- amorphous InGaZnO4 with a low mass density of 5.53 g cm⁻³, Ga atom (bonded to 4 O; 3.99 Å from the defect) at an O vacancy holding two H (charge +2; as one H on metal and a hydroxyl; the missing O was bonded to 2 In, 1 Ga and 1 Zn; nearest metals Ga at 1.7 Å, Zn at 2.0 Å, In at 2.6 Å, In at 2.9 Å and Ga at 3.1 Å): r2SCAN (remark: not checked against measurements; a learned potential made the glass; without the cell's charged background, about 0.2 eV higher per unit of positive charge; with the core hole its sign may differ) initial-state Ga 1s binding-energy shift (relative to its element's mean in the defect-free film) 0.29 eV, initial-state Ga 1s binding-energy shift (relative to the same atom without the defect) 0.07 eV